Relaxed structures from a DFT study of the reaction Ti(CH3)Cl3* → Ti(CH2)Cl3* + H* on Al-terminated γ-TiAl(110) precovered with 6.6 C2H5 per nm²

They can include metastable forms and reference structures, such as a clean host or a free molecule. Learned potentials proposed many of the starting structures, and made any amorphous part.

A slab (Al48C18H45Ti36), relaxed in rev-vdW-DF2 with the first 48 atoms held:
147
Lattice="12.1905 0 0 -4.0635 11.2331 0 0 0 30" pbc="T T F"
Al 0 1.404 6
Al 4.064 1.404 6
Al 8.127 1.404 6
Al 0 4.212 6
Al 4.064 4.212 6
Al 8.127 4.212 6
Al 0 7.021 6
Al 4.064 7.021 6
Al 8.127 7.021 6
Al 0 9.829 6
Al 4.064 9.829 6
Al 8.127 9.829 6
Ti 2.032 0 7.404
Ti 6.095 0 7.404
Ti 10.159 0 7.404
Ti 2.032 2.808 7.404
Ti 6.095 2.808 7.404
Ti 10.159 2.808 7.404
Ti -2.032 5.617 7.404
Ti 2.032 5.617 7.404
Ti 6.095 5.617 7.404
Ti -2.032 8.425 7.404
Ti 2.032 8.425 7.404
Ti 6.095 8.425 7.404
Al 0 1.404 8.808
Al 4.064 1.404 8.808
Al 8.127 1.404 8.808
Al 0 4.212 8.808
Al 4.064 4.212 8.808
Al 8.127 4.212 8.808
Al 0 7.021 8.808
Al 4.064 7.021 8.808
Al 8.127 7.021 8.808
Al 0 9.829 8.808
Al 4.064 9.829 8.808
Al 8.127 9.829 8.808
Ti 2.032 0 10.212
Ti 6.095 0 10.212
Ti 10.159 0 10.212
Ti 2.032 2.808 10.212
Ti 6.095 2.808 10.212
Ti 10.159 2.808 10.212
Ti -2.032 5.617 10.212
Ti 2.032 5.617 10.212
Ti 6.095 5.617 10.212
Ti -2.032 8.425 10.212
Ti 2.032 8.425 10.212
Ti 6.095 8.425 10.212
Al 0.007 1.434 11.576
Al 8.123 1.362 11.579
Al 0.006 4.232 11.628
Al 4.063 4.217 11.605
Al 8.133 4.221 11.61
Al -0.018 7.017 11.592
Al 8.148 7.036 11.632
Al -0.003 9.821 11.598
Al 8.142 9.822 11.631
Al 4.05 1.402 11.656
Al 4.054 7.022 11.691
Al 4.049 9.814 11.684
Ti 10.189 0.018 12.945
Ti 2.012 0.037 12.997
Ti 6.139 2.718 12.967
Ti 10.099 2.816 12.982
Ti 6.19 5.625 12.973
Ti 2.016 2.85 13.126
Ti -2.053 5.674 13.085
Ti -2.04 8.414 13.072
Ti 1.984 8.415 13.089
Ti 6.135 8.421 13.067
Ti 1.98 11.192 13.106
Ti 1.997 5.605 13.16
Al 8.195 1.335 14.231
Al -0.081 1.411 14.22
Al 4.362 4.202 14.203
Al -0.228 4.175 14.327
Al 0.014 7.043 14.259
Al -0.125 9.855 14.275
Al 4.061 1.432 14.624
Al 7.941 4.135 14.631
Al 4.195 6.999 14.605
Al 8.007 9.916 14.654
H 2.585 8.927 14.921
H -2.639 7.94 14.977
Al 5.137 9.847 15.044
H 2.453 10.745 15.039
H 9.649 6.133 15.073
C -1.903 7.074 15.058
C 1.829 9.785 15.055
Al 6.969 7.125 15.192
H 2.19 3.303 15.259
H 2.174 5.12 15.292
C 1.522 4.206 15.357
C -1.296 7.226 16.486
C 1.403 9.609 16.541
H 0.849 1.168 16.56
C 3.703 1.44 16.64
C 8.067 3.698 16.617
H 3.834 4.416 16.579
C 3.867 6.622 16.608
H -0.225 6.947 16.562
C 8.428 10.287 16.636
H 7.595 2.703 16.686
H 10.133 2.998 16.678
H 2.898 2.179 16.79
C 1.011 4.17 16.824
H 2.783 6.75 16.785
H -1.36 8.275 16.809
H 1.335 8.54 16.78
H -2.721 9.952 16.791
H 0.43 10.069 16.779
H 3.231 0.476 16.905
H 7.54 0.595 17.039
H 11.329 0.879 16.98
H 0.363 3.302 17.011
H 5.404 5.108 16.971
C 4.794 10.082 17.003
C 0.165 0.499 17.113
H 0.429 5.07 17.071
C 4.324 5.256 17.112
H 8.291 6.093 17.1
C 7.705 7.022 17.065
H 8.452 7.828 17.058
H 9.246 0.983 17.249
H 7.398 4.361 17.188
H -1.821 6.602 17.222
H 4.361 7.399 17.208
H 2.133 10.061 17.226
H 5.377 2.682 17.319
C 9.454 3.648 17.256
H 9.931 4.64 17.284
H 4.062 9.336 17.347
H 7.797 9.649 17.27
C 8.476 0.241 17.499
H 1.851 4.116 17.536
H 5.751 9.779 17.462
H 5.61 0.959 17.601
C 4.854 1.755 17.596
H 0.42 0.622 18.182
H 4.106 5.091 18.184
H 9.429 3.271 18.294
C 6.904 7.141 18.368
H 6.262 8.033 18.395
H 6.256 6.271 18.541
H 8.329 0.281 18.593
H 4.508 1.874 18.638
H 7.584 7.21 19.234
